DFT results

Sc$_{4}$S$_{3}$ (space group Cmmm, #65) / r²SCAN / crystal density 3.42 g/cm^3 / energy relative to competing phases 10 meV atom⁻¹ / E$_{coh}$ per atom 5.38 eV atom⁻¹ / density of states at the Fermi energy 0.47 per eV per atom
AcBiTe (space group I4/mmm) / r²SCAN+rVV10 / crystal density 8.86 g/cm^3 / energy relative to competing phases 9 meV atom⁻¹ / E$_{coh}$ per atom 4.39 eV atom⁻¹ / density of states at the Fermi energy 0.11 per eV per atom
CrW$_{7}$S$_{16}$ (space group P$\bar{6}$m2, #187) / HSE06+D3 / crystal density 7.69 g/cm^3 / energy relative to competing phases 65 meV atom⁻¹
Nb$_{3}$S$_{2}$ (space group I4/mmm, #139) / LDA / crystal density 7.15 g/cm^3 / energy relative to competing phases 115 meV atom⁻¹ / density of states at the Fermi energy 0.49 per eV per atom
Ba16LaAg8Sc7O32 (space group I4/mmm) / r²SCAN / crystal density 5.67 g/cm^3 / energy relative to competing phases 29 meV atom⁻¹ / E$_{coh}$ per atom 5.45 eV atom⁻¹
La$_{4}$Ir$_{2}$I (space group R$\bar{3}$m, #166) / r²SCAN+rVV10 / crystal density 7.72 g/cm^3 / energy relative to competing phases 26 meV atom⁻¹ / E$_{coh}$ per atom 5.75 eV atom⁻¹ / density of states at the Fermi energy 0.59 per eV per atom
Sr$_{8}$Sb$_{4}$OF$_{2}$ (space group I4/mmm, #139) / r²SCAN+rVV10 / crystal density 4.79 g/cm^3 / energy relative to competing phases 17 meV atom⁻¹ / E$_{coh}$ per atom 4.22 eV atom⁻¹
Ti$_{3}$PbC$_{2}$ (space group P6$_{3}$/mmc, #194) / r²SCAN / crystal density 7.58 g/cm^3 / E$_{coh}$ per atom 6.16 eV atom⁻¹ / density of states at the Fermi energy 0.343 per eV per atom
Ag$_{4}$Si (space group I4/m, #87) / r²SCAN / crystal density 9.09 g/cm^3 / energy relative to competing phases 173 meV atom⁻¹ / E$_{coh}$ per atom 3.06 eV atom⁻¹ / density of states at the Fermi energy 0.27 per eV per atom
Y$_{5}$Te$_{2}$ (space group C2/c, #15) / r²SCAN / crystal density 5.33 g/cm^3 / energy relative to competing phases 93 meV atom⁻¹ / E$_{coh}$ per atom 4.40 eV atom⁻¹
Y2Pt2O7 (space group Fd-3m) / r²SCAN+rVV10 / crystal density 8.62 g/cm^3 / energy relative to competing phases -123 meV atom⁻¹ / E$_{coh}$ per atom 6.01 eV atom⁻¹
Sc$_{16}$GaGe$_{7}$Se$_{32}$ (space group P$\bar{4}$3m, #215) / HSEsol / crystal density 4.57 g/cm^3 / energy relative to competing phases 98 meV atom⁻¹